crystal & symmetry & case & method & remark & surface energy σ [J m-2] \\
\hline
NiAu4 & I4/m & (110) surface, 8.9 Å film & AM05 & doubtful: it includes the strain energy of another functional's geometry & 1.6 \\